Computed values

compound, symmetry, system, method, remark, result
monoclinic Ge2SSe3, Cm, -2.4% (001) biaxial strain, HSE06+D3(BJ), -, calculated band gap 1.75 eV
YCo2SiSb, I4mm, -, SevenNet-l3i5 (machine-learned potential), -, volume 16.7 Å³ per atom
orthorhombic LaCoPt2Al2, Cccm, -, DFT-PBEsol, -, elastic Debye temperature 349.3 K
monoclinic Lu2S3, C2/c, -, DFT-PBEsol, -, lowest optical phonon at the zone centre (negative if imaginary) 74.29 cm⁻¹; mean lattice thermal conductivity at 300 K 4.262 W/(m K); mean lattice thermal conductivity at 300 K with a single isotope of each element 4.281 W/(m K)
hexagonal WTaSi2, P-6m2, -, DFT (r2SCAN), -, energy of formation -0.14 eV per atom
rhombohedral Cs3Au3P2, R-3m, -, DFT-PBEsol, -, mean electron mass 0.44 electron masses
trigonal Ni2Sn3, P-3m1, -, MACE-MPA-0 (machine-learned potential), without LO-TO splitting, top optical phonon 161 cm⁻¹
tetragonal Mg5Se2Te3, I-4m2, "uniaxial ε_[001] = +1.6%, ε⊥ = 0", SevenNet-0 (machine-learned potential), -, "energy relative to the unstrained cell 1.293 meV/atom; uniaxial stress, positive in tension 0.827 GPa"